Simulation summary

formula & space group & theory & result \\
\hline
TiMn3RuP4 & C2/m & r²SCAN+rVV10 & mean atomic volume 13.7 Å³ per atom \\
nickel tellurite (NiTeO3) & R-3, no. 148 & r²SCAN+rVV10 & crystallographic density Dx 5.50 g/cm^3; formation energy with respect to competing phases 28 meV atom⁻¹; E_coh per atom 4.35 eV per atom \\